crystal & space group & system & theory & remark & result \\
\hline
Si(110), with one H on each top Si atom versus amorphous SiO2 with 4.1 OH per nm² & - & initial uptake of SiHCl3 with no inhibitor, partial pressure of the precursor: 10 Pa & transition-state theory on r2SCAN+rVV10 (no better than guessing on published processes) & this method missed its lab check on sticking probabilities; first steps on ideal surfaces, not a film's selectivity; one patch of a glass that a learned potential made; the limits are for a further step that takes 1 s or no time; the slab has a lower form; this approach missed its lab check on selectivity & lower limit of log10 of the uptake rate on H-terminated Si(110) over that on SiO2 (400 °C) -14.1; lower limit of log10 of the uptake rate on H-terminated Si(110) over that on SiO2 (500 °C) -12.0; lower limit of log10 of the uptake rate on H-terminated Si(110) over that on SiO2 (600 °C) -10.4; upper limit of log10 of the uptake rate on H-terminated Si(110) over that on SiO2 (400 °C) -9.7; upper limit of log10 of the uptake rate on H-terminated Si(110) over that on SiO2 (500 °C) -8.2; upper limit of log10 of the uptake rate on H-terminated Si(110) over that on SiO2 (600 °C) -7.0 \\
low quartz (silicon dioxide) & - & nearest-neighbor N_O–Al_Si pair, charge +1, spin 1/2, about C1 symmetry, nucleus: Si with 4 O at 1.58 to 1.73 Å, 2.84 Å from the atom with the most spin & DFT-HSE06 & the isotropic part lacks core polarization & ²⁹Si isotropic hyperfine coupling constant 8.52 MHz; ²⁹Si anisotropic HFCC A_aniso (A∥ = A_iso + 2A_aniso) -0.49 MHz \\
IGZO & P2/m & nearest-neighbor V_Zn–Sn_Ga pair, Ga and Zn ordered in rows, charge 0, spin 1/2, about C1 symmetry, nucleus: In with 6 O at 2.13 to 2.22 Å, 2.22 Å from the atom with the most spin, the higher in isotropic coupling's size of 2 such & PBEsol on HSE06 geometries & this charge is never the stable one; the isotropic part lacks core polarization & ¹¹⁵In isotropic hyperfine constant -139 MHz; anisotropic ¹¹⁵In hyperfine interaction constant b (A∥ = a + 2b) 1.31 MHz \\
isolated slab with 2 metal-atom layers built from bulk ferroelectric Pca21 Hf0.5Zr0.5O2 in the (010) orientation & - & polarization along the c axis, alternating Hf/Zr layers, coverage of 2 H2O per 27 Å² on each surface & HSE06 on r2SCAN+rVV10 geometries & not checked against measurements & E − E_ref (ref.: bulk monoclinic P21/c with isolated H2O at 0 K) 44.7 meV per cation; relative energy of the parent bulk polymorph, referenced to bulk monoclinic P21/c 66.5 meV per cation \\
wurtzite gallium(III) nitride & P63mc & nearest-neighbor N_i–B_Ga pair, charge +1, spin 1, about Cs symmetry, nucleus: Ga with 4 N at 1.89 to 2.12 Å, 2.12 Å from the atom with the most spin & DFT-HSE06 & the isotropic part lacks core polarization & smallest-magnitude principal value of the ⁶⁹Ga hyperfine tensor -0.89 MHz; intermediate-magnitude principal value of the ⁶⁹Ga hyperfine tensor -1.31 MHz; largest-magnitude principal value of the ⁶⁹Ga hyperfine tensor 9.09 MHz \\
(100)-(2×1) Si0.5Ge0.5 with one H on each dimer atom & - & etch step (*Ge)2(*SiH)GeF + HF(g) + H2O(g) → (*Ge)2GeF2 + *SiH2 + H2O(g) (HF breaking the Ge-Si dimer bond, with H2O as the proton's relay), lateral cell area of 1.22 nm² & HSE06-D3(BJ)//r2SCAN+rVV10 & r2SCAN+rVV10 missed its lab check on barriers; one random arrangement of the alloy & Ea from the adsorbed state 1.57 eV; transition state energy with respect to the separated reactants 0.68 eV; barrier for the reverse step, starting from the adsorbed products 1.57 eV \\
magnesium on the indium site near the interface of a-HfO2 on a-In3GaZn2O8 & - & 3.2 Å into the a-In3GaZn2O8 from interface 1 & DFT-r2SCAN & one site in one model; one charge is only metastable; the glass itself may hold the carrier; the same calculation in HSE06 missed its lab check & trap energy ET − EV for the 0/-1 transition, with respect to the a-In3GaZn2O8 valence band -0.07 eV \\
gas-phase reaction GeBr3 → GeBr2 + Br & - & - & ωB97M(2)//PBE0-D3(BJ) & - & DH_298 (bond dissociation enthalpy) 139.4 kJ/mol \\
the gas-phase dissociation Co(SiH3) → Co + SiH3 & - & - & r2SCAN-D4//ωB97X-D3(BJ) & not checked against measurements & dissociation energy at 0 K 2.40 eV \\
zinc blende indium(III) antimonide & F-43m & As_i & r2SCAN+rVV10 with HSE06 band edges & a lower state may be missing; this method missed its lab check & upper limit of the stable charge-state range 1 e; lowest stable charge state 0.00 e \\
pseudomorphic Hf on Ta(100) & - & 2 monolayers & r2SCAN+rVV10 & - & E_vac − EF 3.96 eV; d_min(first layer–Ta_sub) 3.00 Å; net Bader charge per atom of the first layer 0.60 e; magnitude of the Hirshfeld spin moment per top-layer atom 0.41 Bohr magnetons; d-band center (εd) of the topmost layer relative to EF 1.79 eV \\
interstitial H near the interface of pseudomorphic Si0.75Ge0.25 on Si(001) & - & 4.1 Å into the Si0.75Ge0.25 from interface 1, bonded to 1 Ge + 1 Si at charge +1, bonded to 1 Si at charge -1 & DFT-r2SCAN & one site in one model; shallow levels aren't counted & most stable defect charge state with the Fermi energy at the valence-band maximum of Si0.75Ge0.25 1 e; q (EF at Si0.75Ge0.25 CBM) -1 e \\
hydroxylated m-HfO2(-111) slab with 2.3 singly coordinated and 2.3 bridge-bonded OH groups per nm² of surface & - & O atom (bonded to Mo) of intact adsorbed MoOCl4, 0.76 nm⁻² coverage & r2SCAN+rVV10 & partly dissociated, with a bond stretched by over 18%; a bond of the surface opens & length of the O–Mo bond 1.67 Å; Δz above the uppermost heavy atom of the adsorbate-free surface 1.1 Å \\
a-In-Ga-O (In:Ga = 1:1) containing an O_i defect & - & site whose q = 0 optimized structure is a peroxide, cation distances 1.92 Å (Ga) and 2.27 Å (In) for one O, 1.91 and 2.05 Å (both Ga) for the other & DFT-HSE06 & a learned potential made the glass; not checked against measurements, and a related check on crystals missed; the RPA puts such levels lower in energy; one site in one model & (0/2-) level's depth below the conduction band minimum 0.65 eV \\
c-boron phosphide & - & O_P, defect charge of +1 & DFT-HSE06 & - & O-B bond length (3 nearest B atoms) 1.65 Å; spring constant along the O–B axis for each of the 3 nearest B atoms 1.6 eV/Å²; distance between O and its 4th closest B neighbour 2.68 Å; O–B stretching force constant for the 4th nearest B atom -1.7 eV/Å² \\
Mo3Al8 & C2/m & aluminum-on-molybdenum-site plus molybdenum monovacancy pair, lattice parameter β = 101 deg & RPBE & the same calculation in r2SCAN missed its lab check on diffusion in compounds; a lower path may exist; uses lower magnetic states in which it wasn't relaxed; the path runs obliquely to this direction & migration barrier along c 5.14 eV; activation energy for diffusion along c (formation + migration), stoichiometric crystal at 300 °C 8.32 eV; activation energy for c-axis migration, measured from the lowest-lying metastable configuration on the path 4.56 eV \\
vacancy on an O site in a stack of m-HfO2(001) with TiN(111) electrodes on both sides & - & monoclinic HfO2 region, 7.4 Å away from the last atomic plane of the electrode at interface 1, bonded to 3×Hf, 6.3×10¹³ cm⁻² & LAK & one site in one model & charge state of the defect when the electrode sets the Fermi level 0.00 e; Bader electrons gained by the electrode from the defect 0.01 \\
CH2CHNH2* dissociation to CH2CHNH* + H* on the NiAl(110) surface exposing both Al and Ni & - & - & harmonic transition-state theory on r2SCAN+rVV10//rev-vdW-DF2 & the same calculation in rev-vdW-DF2 missed its lab check on barriers & log10 kf(200 °C) in s⁻¹ 5.5; log10 kf(300 °C) in s⁻¹ 6.8; log10 kf(400 °C) in s⁻¹ 7.7; log10 of the reverse rate coefficient in s⁻¹ per surface site at 300 °C, for unit coverages of the reacting species 3.3; log10 of the fraction of gas-phase collisions with the surface that lead to reaction at 300 °C -2.0 \\
wurtzite aluminum nitride & P63mc & Gd_Al, neutral defects, 1 × 10²⁰ cm⁻³, directionally averaged & HSE06 (partly with r2SCAN force constants) + T-matrix and Boltzmann transport & the same calculation in r2SCAN missed its lab check & kL (T = 300 K, boundary scattering length 20 nm) 28.7 W/(m K); kL (T = 300 K, boundary scattering length 100 nm) 57.6 W/(m K); kL (T = 300 K, boundary scattering length 1000 nm) 82.6 W/(m K) \\
RuH2(CO) → RuH2 + CO (gas phase) & - & - & B2GP-PLYP-D3(BJ)//ωB97X-D3(BJ) & not checked against measurements & dissociation energy at 0 K 2.73 eV \\
cyclo[CCCHCHCCCHCH]* ⟶ CHCHCCCHCHCC* on IrAl(110) with mixed Al/Ir termination & - & - & rev-vdW-DF2 & this method missed its lab check & activation energy (Ea) relative to the adsorbed reactant state 1.91 eV \\
Tl11Cd2Cs5 & Amm2 & DFT-r2SCAN optimised structure, a0 < c0 < b0 & LAK & - & Fermi velocity averaged over the Fermi surface 6.23 ×10⁵ m/s \\
gaseous TaO2Cl⁺ & - & doublet, cation of: chlorodioxotantalum & ωB97X-D3(BJ) & - & shortest centre–ligand Ta–O bond distance 1.686 Å; max. central atom-ligand distance d(Ta-O) 1.841 Å; Ta–Cl separation 2.224 Å; angle Cl-Ta-O 108 deg; ∠O–Ta–O 97 deg \\
AlMe2Cl adsorbed on fluorinated bixbyite Y2O3(111), with 3.1 bridging F per nm² & - & associative (non-dissociative) adsorption at 0.52 nm⁻² & HSE06-D3//r2SCAN+rVV10 & not checked against measurements; counts from the monomer, though the vapour can be largely dimers & adsorption energy (negative if bound) -3.20 eV \\
oxygen vacancy in Mo(110)/a-Al2O3/Mo(110) stack & - & site in the amorphous Al2O3 film with 3 Al bonds, 3.3 Å from the electrode's outermost plane at interface 2, 8.9×10¹³ cm⁻² & DFT-PBEsol & one site in one model; includes a wider rearrangement of the stack; another form of the defect shifts it differently; only its sign was checked against measurements & electron barrier shift (positive for an increase in effective work function) -0.56 eV \\
bare ruthenium(0001) & - & reaction Ta(NMe2)5 → Ta(NMe2)4* + NMe2* (Ta(NMe2)5 = pentakis(dimethylamido)tantalum) at a full inhibitor layer of acetic acid (bound by AcOH → C2H3O2* + ½ H2; 7.6 per nm²), less one molecule per cell,, lateral cell area: 1.57 nm² & r2SCAN+rVV10 & not checked against measurements; a surface atom is drawn up, over an unknown barrier; from a constrained structure, not a true saddle & ETS relative to the separated reactants 6.28 eV; activation barrier relative to the adsorbed state 6.90 eV; change in transition-state energy on inhibition, inhibited minus uninhibited, most favourable site on each surface 8.60 eV \\
α-beryllia & - & C_Be, q = +2, defect density 1×10²⁰ cm⁻³, without phonon-carrier scattering, orientational average & HSE06 (partly with r2SCAN force constants) + T-matrix and Boltzmann transport & the same calculation in r2SCAN missed its lab check on dopants that give free carriers; the defect's scattering is probably a little low & phononic thermal conductivity kph at 200 K 338 W/(m K); phononic thermal conductivity kph at 400 K 140 W/(m K); phononic thermal conductivity kph at 600 K 97.8 W/(m K) \\
amorphous oxide with a metal composition of In:Ga:Zn = 4:1:1 & - & In atom (bonded to 6 O; 4.00 Å from the defect) at an O vacancy holding one H (charge +1; as H on metal; the missing O was bonded to 1 In and 2 Ga; nearest metals Ga at 1.8 Å, In at 2.3 Å, Ga at 2.7 Å, In at 3.6 Å and In at 3.6 Å) & LAK on r2SCAN geometries & such values missed their lab check, which had only other elements; a learned potential made the glass & indium-115 quadrupolar coupling C_Q 170 MHz \\
Si(110) with one H on every top Si atom after H→Cl exchange of 2.4 per nm² & - & reaction H(surface) + 1/2 Cl2(g) → Cl(surface) + 1/2 H2(g), lateral cell area of 1.25 nm² & rev-vdW-DF2//r2SCAN+rVV10 & r2SCAN+rVV10 missed its lab check on metals & mean reaction energy between zero coverage and this coverage -1.69 eV \\
metal-insulator-metal structure with Pt(111) electrodes and an amorphous HfO2 dielectric & - & O atom (bonded to 3 Hf at 2.09 to 2.19 Å and 1 Pt at 2.14 Å; 1.9 Å into the amorphous HfO2 from the electrode's outer plane) in a stack & PBEsol ΔSCF on r2SCAN geometries & atoms' shifts narrowly missed their lab check; one small model of the interface; the stack has a lower, rebuilt form; the shift's zero is unsure by a few tenths of an eV & O 1s core-level shift with respect to the mean binding energy in a-HfO2 3–5.5 Å from the metal 0.16 eV; initial-state O 1s core-level BE shift (zero at the mean line 3–5.5 Å from the metal in amorphous HfO2) 0.93 eV; final-state (relaxation) component of the O 1s chemical shift referenced to the mean peak position in amorphous HfO2 at 3 to 5.5 Å from the metal -0.77 eV \\
amorphous CuAl2 (a-CuAl2) & - & from a melt-quench simulation & r2SCAN on PBEsol geometries & a learned potential made the glass & rough relative contribution of copper to the PDOS at the Fermi level 57 %; rough relative contribution of aluminum to the PDOS at the Fermi level 43 % \\
gas-phase dissociative electron attachment e⁻ + SnMe3Br → SnMe2Br⁻ + CH3 & - & - & ωB97M-V//ωB97X-D3(BJ) & not checked against measurements & minimum energy thermochemically required for the reaction at 0 K 0.56 eV \\